Simulation summary

- bare amorphous HfO2, F atom (bonded to Hf of the surface) of reacted HF (split into F (on Hf) and H (on O)), coverage 0.84 per nm²: PBEsol ΔSCF on r2SCAN+rVV10 geometries (remark: not checked against measurements; one small patch, and a learned potential made the glass; other products may be lower) F 1s BE shift (reference: F attached to H in HF vapor) -4.64 eV